Simulation summary

At the DFT (r2SCAN) level, tetragonal K₂SnF₆ (potassium hexafluorostannate(IV)) in #136 shows a static dielectric constant of 4.4.

At the r²SCAN+rVV10 level, trigonal BaMg₂Sb₂ in #164 shows a static dielectric constant of 14.3.

At the DFT (r2SCAN) level, orthorhombic Ba₂ScF₇ in #71 shows a static dielectric constant of 17.5.

According to r²SCAN+rVV10, rhombohedral K₂AgBiCl₆ in #146 has a static dielectric constant of 9.9.

According to DFT (r2SCAN), rhombohedral LiBaIrH₆ in #160 has a static dielectric constant of 11.7.

According to r²SCAN+rVV10, RaLaAgCl6 in P-6 has a static dielectric constant of 11.3.

According to DFT (r2SCAN), rhombohedral Rb₃Lu₂(AsO₄)₃ in #167 has a static dielectric constant of 8.1.

According to hybrid DFT (HSE06), PbSeO3 in P21/m has a static dielectric constant of 28.9.

According to r²SCAN+rVV10, rucklidgeite (PbBi₂Te₄) has a static dielectric constant of 88.8.

According to DFT (r2SCAN), PbTeF6 in Fdd2 has a static dielectric constant of 17.9.

At the r²SCAN+rVV10 level, Cs3RbAgI3 in R-3m shows a static dielectric constant of 7.5.

At the r²SCAN+rVV10 level, monoclinic Be(BF₄)F in #9 shows a static dielectric constant of 3.4.

According to r²SCAN+rVV10, trigonal ZrTi₂S₆ in #162 has a static dielectric constant of 72.6.

At the DFT (r2SCAN) level, Li2BiInS4 in Imma shows a static dielectric constant of 56.0.

According to DFT (r2SCAN), TlAgTe in Pnma has a static dielectric constant of 41.6.

At the r²SCAN+rVV10 level, tetragonal ScTeCl in #131 shows a static dielectric constant of 15.0.

According to DFT (r2SCAN), monoclinic PdSeS in #9 has a static dielectric constant of 21.0.

According to DFT (r2SCAN), Ho2Zr2O7 in Fd-3m has a static dielectric constant of 44.6.

According to DFT (r2SCAN), orthorhombic RbBiTi₂O₆ in #38 has a static dielectric constant of 20.0.

At the DFT (r2SCAN) level, tetragonal LiBe₂GaS₄ in #82 shows a static dielectric constant of 7.6.

At the DFT (r2SCAN) level, triclinic La₁₇Sc₁₅O₄₈ in #2 shows a static dielectric constant of 33.6.

According to DFT (r2SCAN), α-sodamide in #70 has a static dielectric constant of 5.0.

When ZnO (P63mc) is measured, the static permittivity is 8.75. At the DFT (r2SCAN) level, wurtzite ZnO in P63mc shows a static dielectric constant of 9.1.

According to DFT (r2SCAN), CsNb3O6(SeO3)(TeO3) in P63 has a static dielectric constant of 22.2.